When a neutral vacancy on the Nb sublattice in rhombohedral Ti$_{3}$Nb$_{2}$Al$_{2}$ (space group R$\bar{3}$m) (28-atom cell, chemical potentials of the pure elements) is calculated with DFT (r2SCAN), the ΔE$_{f}$ is 2.17 eV.
When a neutral vacancy on the Pt sublattice in trigonal Mg$_{3}$Pt$_{2}$PdGa$_{3}$ (space group P31m) (27-atom cell, chemical potentials of the pure elements) is calculated with DFT (r2SCAN), the ΔE$_{f}$ is 2.19 eV.
We ran DFT (r2SCAN) on a neutral Pd antisite on the Nb site (8-fold site) in tetragonal Nb$_{8}$Pd (space group I4/mmm) (27-site supercell, μ_Pd at the Pd-rich limit) and found that its ΔE$_{f}$ is -0.24 eV.
When a neutral vacancy on the Te sublattice in a sheet of WSTe (48-atom cell, chemical potentials of the pure elements) is calculated with PET-OMat-S (machine-learned potential), the ΔE$_{f}$ is 1.66 eV.
We ran SevenNet-l3i5 (machine-learned potential) on a neutral vacancy on the Sn sublattice in tetragonal HfIrRhSn (space group I$\bar{4}$m2) (32-atom cell, chemical potentials of the pure elements) (remark: doubtful: it relaxed to a cell whose proportions differ from the given one's by over 8%) and found that its ΔE$_{f}$ is 0.81 eV.
We ran r2SCAN+rVV10 on a neutral vacancy on the Nb sublattice in trigonal Nb$_{2}$CSe$_{2}$ (space group P$\bar{3}$m1) (35-atom cell, chemical potentials of the pure elements) and found that its ΔE$_{f}$ is 5.72 eV.
We ran PET-MAD-S 1.6 (machine-learned potential) on a neutral N interstitial defect in trigonal Sc$_{3}$Ag$_{4}$Ge$_{2}$ (space group P31m) (27-atom cell, chemical potentials of the pure elements) and found that its ΔE$_{f}$ is -0.36 eV.
We ran HSE06+D3(BJ) on a neutral vacancy on the Te sublattice (site 1 of 12) in triclinic BiInSb$_{6}$Te$_{12}$ (space group P1) (40-atom cell, chemical potentials of the pure elements) (remark: doubtful: it includes the strain energy of another functional's geometry) and found that its ΔE$_{f}$ is 2.02 eV.